Calculated properties

α-cristobalite SiO₂(101) with a single-silanol density of 4.9 nm⁻², band of the bend of OH bonded to Al and Si (one mode per cell) at the reacting site before the step Al-O-H* + HfCl4 → Al-O-HfCl3* + HCl (earlier: AlMe3 monomer binds at O-H and loses Me as CH4, then H2O replaces the grafted group's Me with OH, releasing CH4 (twice)), cell area 1.6 nm²; DFT-PBEsol (remark: not checked against measurements; rough, from few k-points); IIR per cell (in-plane, x + y) 90 km/mol